First-principles data

When a film, in (10-10) orientation, of ScCuSi (approximately 11 Å thick, indexed in the unit cell of the ordered structure) is calculated with PBEsol, the E<sub>vac</sub> − E<sub>F</sub> is 3.2 eV.

We ran rev-vdW-DF2 on a nanosheet of monoclinic GeAs (2-layer) and found that its effective mass of electrons is 0.13 m_e.

When the (0001) surface plane of β-Si<sub>3</sub>N<sub>4</sub> (7.3 Å thick film) is calculated with PBE+D3(BJ), the EA is 3.8 eV. Measurements on Si3N4 (amorphous) find an electron affinity of 2 eV.

We ran PET-MAD-S 1.6 (machine-learned potential) on Hf<sub>2</sub>CSi (space group Pmn2<sub>1</sub>) and found that its compression modulus is 137 GPa.

When the (110) surface plane of Ni<sub>2</sub>CuAl (space group Pmm2) (6.2 Å thick film) is calculated with PBEsol, the E<sub>vac</sub> − E<sub>F</sub> is 4.9 eV.

When the (001) surface of rock-salt ZrN (space group Fm-3m) (18.2 Å film) is calculated with PBEsol, the ⟨d<sub>NN</sub>⟩ is 2.243 Å, the vertical distance between the film's topmost and bottommost nuclei is 16.07 Å and the shortest interatomic distance d<sub>min</sub> is 2.152 Å.

When Ru<sub>2</sub>Co<sub>2</sub>Pt<sub>3</sub>Ge<sub>2</sub>Si<sub>2</sub> (space group P3m1) is calculated with optB86b-vdW (remark: doubtful: it includes the strain energy of another functional's geometry), the formation energy from the elements is -0.2 eV atom⁻¹.

We ran PBEsol on SrBaTi2O6 (space group P4/mmm) and found that its length of lattice vector a is 3.931 Å, its lattice constant c is 7.858 Å, its D<sub>calc</sub> is 5.697 g/cc, its ⟨d<sub>NN</sub>⟩ is 2.117 Å and its mean Sr–neighbor distance (12 nearest neighbors) is 2.751 Å.

We ran PBE on the (010) surface plane of TeO<sub>2</sub> (space group P2<sub>1</sub>2<sub>1</sub>2<sub>1</sub>) (9.9 Å thick film) and found that its EA is 2.2 eV.

When InN (space group F-43m) is calculated with PBE, the aggregate compressional wave velocity V<sub>P</sub> is 5.352 km/s, the transverse acoustic velocity v<sub>T</sub> in polycrystalline form is 2.788 km/s and the Θ<sub>D</sub> (elastic) is 368.0 K. Measurements on InN (wurtzite, P63mc) find a Debye temperature of 660 K (calorimetric, calorimetry).

We ran PBE on Ca<sub>4</sub>SnPbO<sub>8</sub> (space group P2/m) and found that its relative permittivity ε<sub>r</sub> (electronic contribution, averaged over directions) is 4.324 and its n<sub>∞</sub> (orientational average) is 2.079.

We ran r2SCAN on the (11-20) surface plane of Al<sub>2</sub>AsSb (space group P3m1) (12.5 Å thick film) and found that its EA is 3.8 eV.

We ran PBEsol on P_O (site 3 of 8) in LaScTa2O8 (space group P1) (substitution level 1/16) and found that its average distance from the dopant site to its 2 nearest neighbors is 2.530 Å and its lattice volume change on a per-atom basis is -0.339 %.

When chalcopyrite CuAlTe<sub>2</sub> is calculated with PBE, the formation energy from the elements is -0.3 eV atom⁻¹.

When As substituting for Se (3-fold site) in BiSbSeTe<sub>2</sub> (space group Cm) (sublattice concentration 1/6) is calculated with MACE-MPA-0+D3(BJ) (machine-learned potential), the energy of substitution is 0.7 eV.

We ran r2SCAN on LiMg<sub>2</sub>Ag<sub>3</sub> (space group P-3m1) and found that its V/N is 17 A^3/atom.